Simulation summary

NaFe$_{4}$N$_{4}$ in #87, (310) surface plane; DFT (r2SCAN); surface energy per unit area: 1.25 J m-2
Mg$_{2}$NiRh$_{5}$B$_{2}$ in #127, (210) surface plane; DFT (r2SCAN); surface energy per unit area: 2.08 J m-2